DFT results

InIBr2 [Cm] / r2SCAN+D3(BJ) / E_f -1.1 eV atom⁻¹
PdV [P4/nmm, tetragonal] / HSE06 (remark: doubtful: it includes the strain energy of another functional's geometry) / E_f -0.3 eV atom⁻¹
GePtSn [F4̄3m, cubic] / revTPSS / E_f -0.4 eV atom⁻¹
ordered GaP₀.₂₅As₀.₅Sb₀.₂₅ [I4̄2m, tetragonal] / PET-OMat-S (machine-learned potential) / E_f -0.3 eV atom⁻¹